Formula	Space group	Case	Theory	Remark	Result	expt.
magnesium metasilicate	C2/m, no. 12	-	LDA	-	computed smallest direct gap 4.606 eV	MgSiO3 (enstatite, Pbca): band gap = 8.8 eV (300 K, normal-incidence specular reflectance)
SnSi7Ge8	F-43m	-	LDA	-	mean electron effective mass 0.27 electron masses	-
β-silicon nitride	-	C substituting for N (CN) (site 1 of 2), 1 in every 16 substituted	vdW-DF-cx	doubtful: it includes the strain energy of another functional's geometry	substitution energy 4.03 eV	-
ordered Ga0.5Al0.5Sb(010) surface	Cm, no. 8	slab thickness = 11.0 Å	PBEsol	-	surface energy 0.44 J/m²	-
zinc sulfide	Imm2, no. 44	neutral H at an interstitial site (H_{i}), (110) biaxial strain ε = +0.75%, 32-atom cell, Zn-rich limit	PBEsol	-	formation energy 2.31 eV	-
PbSnI6	R3, no. 146	-	LDA	-	volume 38.5 Å³ per atom	-
VPt3	Pm-3m	(111) surface, 8.9 Å film	CHGNet 0.3.0 (machine-learned potential)	-	surface energy 0.85 J/m²	-
NbSSe	-	Br substituting for Se (BrSe) in a sheet, with 25% bromine	PBE	doubtful	work function 5.83 eV	-